Computed values

Compound; Case; Method; Remark; Energy relative to 0.5 anatase TiO2 + 0.5 rutile SnO2 [meV per formula unit]
superlattice of alternating (100) layers of anatase TiO2 and SnO2; alternating layers 1 and 1 cation planes thick, mechanically free; PBEsol; not checked against measurements; 190.7